{"formula": "CaMg2(SO4)3", "sg": "P63/m", "case": "electrons", "xc": "HSE06+SOC", "thermoelectric power at 900 K and a carrier density of 1e+18 cm⁻³ [μV K⁻¹]": -577, "thermoelectric power at 900 K and a carrier density of 1e+19 cm⁻³ [μV K⁻¹]": -380, "thermoelectric power at 900 K and a carrier density of 1e+20 cm⁻³ [μV K⁻¹]": -191, "thermoelectric power at 900 K and a carrier density of 1e+21 cm⁻³ [μV K⁻¹]": -46}
{"formula": "YCu2ScO2Se2", "sg": "P4mm", "case": "electrons", "xc": "HSE06+SOC", "thermoelectric power at 900 K and a carrier density of 1e+18 cm⁻³ [μV K⁻¹]": -684, "thermoelectric power at 900 K and a carrier density of 1e+19 cm⁻³ [μV K⁻¹]": -486, "thermoelectric power at 900 K and a carrier density of 1e+20 cm⁻³ [μV K⁻¹]": -289, "thermoelectric power at 900 K and a carrier density of 1e+21 cm⁻³ [μV K⁻¹]": -108}